DFT results

When the point defect Cr_Ti in Ti2CN (space group I4_1/amd) (chemically ordered alloy) is calculated with DFT (r2SCAN) (remark: not checked against measurements), the solution energy (against bulk Cr and bulk Ti) is 2.41 eV.
When interstitial K in amorphous Ti42Si8N50 (inserted into the largest voids, then relaxed, average over sites) is calculated with PBEsol on r2SCAN geometries (remark: not checked against measurements; a learned potential made the glass), the solution energy (against bulk K) is 0.58 eV.